DFT results

We ran PBEsol on the Cd_Mg defect (site 7 of 7) in orthorhombic AlMg14Zr (space group Amm2) (1.79% Cd doping) and found that its electronic density of states near the Fermi level (within about 0.4 eV) is 0.491 states/eV per atom.

When Al substituting for Cu in L12 AuCu3 (space group Pm-3m) (1 in 24) is calculated with HSE06 (remark: doubtful), the electronic density of states near the Fermi level (within about 0.4 eV) is 0.240 states/eV per atom.